{"formula": "amorphous In-Ga-Zn oxide (In:Ga:Zn = 4:2:3)", "case": "In atom (bonded to 5 O and 1 H; to 5 O without the defect; 2.14 Å from the defect) at interstitial H (charge -1; as H on metal; nearest metals In at 1.8 Å, In at 2.1 Å, Zn at 2.5 Å, Ga at 2.5 Å and Zn at 3.2 Å)", "xc": "r²SCAN", "remark": "such values missed their lab check, which had only other elements; a learned potential made the glass; usually not the lowest form at this charge; the sign means little, as η is near 1", "C_Q (e²qQ/h) of ¹¹⁵In [MHz]": -261, "asymmetry parameter of the nuclear quadrupole interaction": 0.98}
{"formula": "non-crystalline InGaZnO4 formed by cooling at 3 kelvin per picosecond", "case": "In atom (bonded to 6 O; 2.50 Å from the defect) at interstitial H (charge -1; as H on metal; nearest metals Zn at 1.6 Å, Zn at 1.9 Å, In at 2.5 Å, Zn at 2.7 Å and In at 2.8 Å)", "xc": "LAK on r2SCAN geometries", "remark": "such values missed their lab check, which had only other elements; a learned potential made the glass; usually not the lowest form at this charge; includes a lasting rearrangement of the glass", "C_Q (e²qQ/h) of ¹¹⁵In [MHz]": 217}
{"formula": "amorphous oxide with a metal composition of In:Ga:Zn = 2:1:1", "case": "In atom (bonded to 6 O at 2.09 to 2.35 Å), quenched sample no. 5, free of defects", "xc": "r2SCAN with semicore states", "remark": "such values missed their lab check, which had only other elements; a learned potential made the glass; the sign means little, as η is near 1", "C_Q (e²qQ/h) of ¹¹⁵In [MHz]": 184}
{"formula": "amorphous In-Zn mixed oxide with a molar In-to-Zn ratio of 1:1", "case": "In atom (bonded to 5 O at 2.04 to 2.28 Å), quenched sample no. 3, free of defects", "xc": "LAK on r2SCAN geometries", "remark": "such values missed their lab check, which had only other elements; a learned potential made the glass", "C_Q (e²qQ/h) of ¹¹⁵In [MHz]": -381}
{"formula": "non-crystalline In2O3", "case": "In atom (bonded to 6 O at 2.06 to 2.37 Å), quenched sample no. 2, free of defects", "xc": "LAK on r2SCAN geometries", "remark": "such values missed their lab check, which had only other elements; a learned potential made the glass", "C_Q (e²qQ/h) of ¹¹⁵In [MHz]": 200}
{"formula": "amorphous oxide with a metal composition of In:Ga:Zn = 3:1:2", "case": "In atom (bonded to 5 O and 1 H; to 6 O without the defect; 1.94 Å from the defect) at an O vacancy holding one H (charge +1; as H on metal; the missing O was bonded to 3 In and 1 Zn; nearest metals Zn at 2.0 Å, In at 2.2 Å, In at 2.5 Å, In at 2.5 Å and In at 3.6 Å)", "xc": "HSE06 on r2SCAN geometries", "remark": "such values missed their lab check, which had only other elements; a learned potential made the glass", "C_Q (e²qQ/h) of ¹¹⁵In [MHz]": -147}
{"formula": "amorphous In-Ga mixed oxide with a molar In-to-Ga ratio of 3:1", "case": "In atom (bonded to 6 O; 3.62 Å from the defect) at an O vacancy holding one H (charge -1; as H on metal; the missing O was bonded to 3 In and 1 Ga; nearest metals Ga at 1.3 Å, In at 1.7 Å, In at 2.6 Å, In at 2.6 Å and In at 3.7 Å)", "xc": "LAK on r2SCAN geometries", "remark": "such values missed their lab check, which had only other elements; a learned potential made the glass; metals trap two of the electrons, and in HSE06 such forms are almost never as stable as charge +1", "C_Q (e²qQ/h) of ¹¹⁵In [MHz]": -121}
{"formula": "amorphous oxide with a metal composition of In:Ga:Zn = 2:2:1", "case": "In atom (bonded to 5 O; 2.48 Å from the defect) at interstitial H (charge -1; as a hydroxyl; nearest metals In at 2.5 Å, Zn at 2.5 Å, In at 2.9 Å, Zn at 3.0 Å and In at 3.2 Å)", "xc": "HSE06 on r2SCAN geometries", "remark": "such values missed their lab check, which had only other elements; a learned potential made the glass; metals trap two of the electrons, and in HSE06 such forms are almost never as stable as charge +1; includes a lasting rearrangement of the glass", "C_Q (e²qQ/h) of ¹¹⁵In [MHz]": 333}
{"formula": "amorphous In-Ga-Zn oxide (In:Ga:Zn = 10:1:1)", "case": "In atom (bonded to 6 O; 3.37 Å from the defect) at an O vacancy holding one H (charge +1; as H on metal; the missing O was bonded to 4 In; nearest metals In at 2.1 Å, In at 2.2 Å, In at 2.3 Å, In at 2.6 Å and In at 3.5 Å)", "xc": "HSE06 on r2SCAN geometries", "remark": "such values missed their lab check, which had only other elements; a learned potential made the glass", "C_Q (e²qQ/h) of ¹¹⁵In [MHz]": 202}
{"formula": "amorphous In-Zn mixed oxide with a molar In-to-Zn ratio of 1:2", "case": "In atom (bonded to 5 O; to 6 O without the defect; 2.42 Å from the defect) at an O vacancy holding one H (charge +1; as H on metal; the missing O was bonded to 2 In and 2 Zn; nearest metals Zn at 2.0 Å, Zn at 2.1 Å, In at 2.1 Å, In at 2.4 Å and Zn at 3.4 Å)", "xc": "LAK on r2SCAN geometries", "remark": "such values missed their lab check, which had only other elements; a learned potential made the glass", "C_Q (e²qQ/h) of ¹¹⁵In [MHz]": -257}
{"formula": "amorphous In-Zn mixed oxide with a molar In-to-Zn ratio of 5:1", "case": "In atom (bonded to 5 O; 2.70 Å from the defect) at interstitial H (charge -1; as H on metal; nearest metals In at 2.0 Å, In at 2.0 Å, In at 2.7 Å, In at 3.1 Å and In at 3.2 Å)", "xc": "LAK on r2SCAN geometries", "remark": "such values missed their lab check, which had only other elements; a learned potential made the glass; usually not the lowest form at this charge; includes a lasting rearrangement of the glass; the sign means little, as η is near 1", "C_Q (e²qQ/h) of ¹¹⁵In [MHz]": 253}